formula & symmetry & system & theory & remark & result \\
\hline
W$_{3}$Si$_{4}$O$_{8}$S$_{6}$ & P$\bar{6}$2m & temperature: 300, mass of: S, mass: 184.0 & Boltzmann equation in r2SCAN+rVV10, with S's mass set to 184 & - & mean lattice thermal conductivity at 300 K by the Boltzmann equation in r2SCAN, with one element's mass changed 33.82 W/(m K); mean lattice thermal conductivity with one isotope of each element at 300 K by the Boltzmann equation in r2SCAN, with one element's mass changed 34.43 W/(m K); mean width of the phonons, as a share of their frequency, at 300 K by the Boltzmann equation in r2SCAN, with one element's mass changed 1.08 %; share of the lattice thermal conductivity that is tunnelling between modes at 300 K by the Boltzmann equation in r2SCAN, with one element's mass changed 2.07 %; share of the heat-carrying phonons' scattering that is by four-phonon collisions at 300 K by the Boltzmann equation in r2SCAN, with one element's mass changed 4.2 %; free path beyond which half of the heat is carried at 300 K by the Boltzmann equation in r2SCAN, with one element's mass changed 138.7 nm \\
Nb$_{2}$Mo$_{2}$C$_{3}$ & C2/m & spin-orbit: if heavy & anisotropic Eliashberg theory in r2SCAN & - & superconducting temperature by anisotropic Eliashberg theory in r2SCAN, with any correction for spin-orbit coupling 9.4 K \\
TaBP$_{2}$O$_{9}$ & I$\bar{4}$c2 & - & r2SCAN meta-GGA & - & density 4.16 g/cm³; energy above competing phases 52 meV/atom; cohesive energy 6.18 eV/atom \\
Ba$_{2}$Mn$_{2}$TiSi$_{2}$O$_{9}$(PO$_{4}$) & P$\bar{1}$ & - & r2SCAN+U & the magnetic order is undecided & magnetic moment 0.43 μB per atom \\
ZnBe2Se3 & P3m1 & temperature: 300, grain: 20 & r2SCAN meta-GGA & - & lattice thermal conductivity in its best direction at 300 K by the Boltzmann equation in r2SCAN 28.24 W/(m K); mean lattice thermal conductivity with one isotope of each element at 300 K by the Boltzmann equation in r2SCAN 27.47 W/(m K); share of the heat-carrying phonons' scattering that is by four-phonon collisions at 300 K by the Boltzmann equation in r2SCAN 8.4 %; free path beyond which half of the heat is carried at 300 K by the Boltzmann equation in r2SCAN 126.8 nm; lattice thermal conductivity along a at 300 K by the Boltzmann equation in r2SCAN 28.24 W/(m K); lattice thermal conductivity along b at 300 K by the Boltzmann equation in r2SCAN 28.24 W/(m K) \\
BiScGaO$_{4}$ & R$\bar{3}$m & - & r2SCAN, from the optical spectrum & - & plasma energy of the free electrons 3.63 eV \\
Zr$_{2}$Mo$_{2}$GeC$_{3}$ & P6$_{3}$/mmc & - & isotropic Eliashberg theory in r2SCAN & - & superconducting temperature by isotropic Eliashberg theory in r2SCAN 26.2 K \\
MgZnTe2 & P3m1 & - & r2SCAN+rVV10 & - & volume 28.1 Å³ per atom \\